[HSE06] VP2O7 (C2/c, no. 15) (remark: doubtful): calculated widest gap near the Fermi level = 4.109 eV
[PBEsol] UCuGe (P-6m2), (11-20) surface, 10.2 Å film: net moment = 0.88 μB per atom
[HSE06] PdPt2Sb2(11-20) (R-3m, no. 166), film thickness 8.0 Å: density of states within about 0.2 eV of the Fermi level = 0.385 states/eV per atom
[HSE06] NaFeP(100) (P4/nmm, no. 129), film thickness 11.3 Å: density of states within about 0.2 eV of the Fermi level = 0.202 states/eV per atom, spin polarisation near the Fermi level = 51.73 %, largest spin moment on one atom = 2.947 μB